Cd2Sn2SSe2Te (Pmm2) by r²SCAN+SOC → ΔH_f -0.45 eV atom⁻¹
ordered Sn0.5Si0.25Ge0.25 (Imm2) by PBEsol → ΔH_f 0.09 eV atom⁻¹
Ca2Au3 (P-3m1) by r2SCAN → density 8.798 g/cm^3, average nearest-neighbour interatomic distance 2.922 Å, length of lattice vector a 4.909 Å, lattice constant c 6.070 Å, mean first-shell distance ⟨R⟩ for the Au site 3.145 Å
Ag5Sn (P-62m), +2% (0001) biaxial strain by PBEsol (remark: doubtful) → total energy per atom referenced to zero strain 7.601 meV/atom
ZnBr3 (C2) by PBEsol → bulk modulus 5 GPa
Ba2MgIn3 (Cm), +1.5% equibiaxial strain in (001), other strain components zero by r2SCAN (remark: doubtful: two programs disagree under PBEsol) → longest center-to-vertex distance in the Ba coordination polyhedron 4.480 Å
Hf3VP4 (P3m1) by PBEsol (remark: without LO-TO splitting) → maximum zone-center phonon frequency (no LO-TO splitting) 411 cm^-1
Hf3SnO8 (C2/m) by HSE06 (remark: without LO-TO splitting) → maximum zone-center phonon frequency (no LO-TO splitting) 793 cm^-1
Al4P3As (R3m) by PBEsol → birefringence Δn (n_e − n_o) -0.002
CoNi5 (P-62m) by PBEsol → isotropic aggregate V_S 3.193 km/s, Debye temperature derived from elastic moduli 487.4 K
Li3Sc3Ag3Al2Ga (Imm2), -0.5% (001) biaxial strain by PET-MAD-S 1.6 (machine-learned potential) (remark: without LO-TO splitting) → maximum zone-center phonon frequency (no LO-TO splitting) 389 cm^-1
BaAu2SnTe4 (I222) by MACE-MPA-0 (machine-learned potential) → modulus of rigidity (Hill average) 6.92 GPa, VRH Young's modulus 18.59 GPa, Voigt-Reuss-Hill Poisson ratio ν_VRH 0.343, aggregate compressional wave velocity V_P 2.098 km/s, isotropic aggregate V_S 1.027 km/s, Debye temperature derived from elastic moduli 103.3 K
RbTaO3 (Pm-3m), on the lattice of KTaO3 by HSE06 → calculated smallest direct gap 3.933 eV
ordered PbSn0.5Ge0.5P2 (I-4) by LDA (remark: doubtful: the gap is so narrow that the bands may be crossed or inverted) → calculated band-gap energy 0.03 eV
Cu2Si (Immm) by r2SCAN → cell volume per atom 11.9 Å^3/atom
MgB2SiN4 (I-42m) by LDA (remark: doubtful) → hole effective mass (harmonic mean over directions) 1.903 m_e